First-principles data

compound	space group	system	method	remark	result
CaSb2F12	P-1	nanosheet, 1 layer	MS1	-	ionization energy 11.1 eV
HfRh4Ga3	P4/mmm	neutral Rh_Ga (site 1 of 3), 32-atom cell, from the pure elements	DFT (PBEsol)	-	formation energy 2.1 eV
Zr2TiSi2	P4/mbm	-	vdW-DF-cx	-	computed band gap 0.0 eV
LuAu3(100) surface	Pmmn	9.8 Å film	hybrid DFT (HSE06)	doubtful: it includes the strain energy of another functional's geometry	surface energy 1.0 J/m2
Ag6InSb	P-6m2	Mg_Ag (site 1 of 2), 1 in 18	DFT (r2SCAN)	-	density of states within about 0.4 eV of the Fermi level 0.281 states/eV per atom
Au6Ag5In	Immm	-	hybrid DFT (HSE06)	-	computed band gap 0.0 eV
ZrAuGa	F-43m	-	hybrid DFT (HSE06)	-	computed band gap 0.9 eV
UIr2Si2	I4/mmm	neutral V_U, 30-atom cell, from the pure elements	SOGGA11	doubtful: it includes the strain energy of another functional's geometry	formation energy 1.5 eV
Sc3Ir2Sn	P4/mmm	-	r2SCAN+D3(BJ)-ATM	-	formation energy -1.0 eV/atom
Pd6BBi2	Fm-3m	Sn_Bi, 1 in 8	DFT (r2SCAN)	-	lattice constant a 8.400 Å; mean distance from the doped site to its 12 nearest neighbours 2.900 Å; change in volume per atom -0.847 %
Sc2Co3Al(10-10) surface	P6_3/mmc	13.0 Å film	MACE-MPA-0 (machine-learned potential)	-	surface energy 1.9 J/m2
KScSe2	R-3m	(11-20) surface, 5.9 Å film	DFT (PBEsol)	-	electron affinity 3.1 eV
Pd3NiCu2	P4/mmm	neutral N_i, 24-atom cell	hybrid DFT (HSE06)	-	net spin moment of the cell 2.736 μB; largest spin moment on one atom 1.311 μB
Bi2S3O12	C2/c	Se substituting for S (site 1 of 2), 1 in 6	SCAN+rVV10	doubtful: it includes the strain energy of another functional's geometry	substitution energy 3.6 eV
ScTi4Rh5	P4/mmm	-	r2SCAN+SOC	doubtful: it includes the strain energy of another functional's geometry	formation energy -0.8 eV/atom
LiCaSn(11-20) surface	P-6m2	4.9 Å film	DFT (r2SCAN)	-	density of states within about 0.2 eV of the Fermi level 0.451 states/eV per atom